r²SCAN+rVV10 predicts that a slab model of the orthorhombic Pca21 Hf$_{0.5}$Zr$_{0.5}$O$_2$ (101) surface (free-standing, 8 cation layers) (polar along c, Hf and Zr ordered in alternate layers, positive face carrying 1 extra NH$_2$⁻ and negative face 1 extra H⁺ per 37 Å²) (remark: not checked against measurements) has an average cation Bader charge in cation layer 7 (counted from the positive polar surface) of 2.67 e and an average cation Bader charge in cation layer 8 (counted from the positive polar surface) of 2.60 e.
r²SCAN+rVV10 gives a t-HfO$_2$ (100) slab in vacuum (P42/nmc, 8 cation layers) (hkl for a 3.6 × 3.6 × 5.2 Å cell, 3 O_ads (peroxo) per 37 Å² cell per side) (remark: not checked against measurements; it may have no barrier to the lower form; only metastable) an avg. cation Bader charge, cation layer no. 7 from higher-vacuum-level surface of 2.65 e and an avg. cation Bader charge, cation layer no. 8 from higher-vacuum-level surface of 2.62 e.